Computed values

Crystal & Symmetry & System & Functional & Remark & Relaxed cleavage energy (sum over both faces, 1×1 cell) [J/m^2] & Rigid W$_{sep}$ (both faces together, unrelaxed) [J/m^2] & Ideal cleavage strength (rigid separation) [GPa] & Opening δ at σ$_{max}$ [angstrom] & Ideal work of separation per severed bond (no relaxation) [eV] \\
\hline
Cu & Fm-3m, cubic & cleavage on the (310) plane, bulk interplanar distance at the cut d = 0.56 Å & r2SCAN meta-GGA & not checked against measurements & 3.79 & 3.91 & 22.9 & 0.6 & 0.35 \\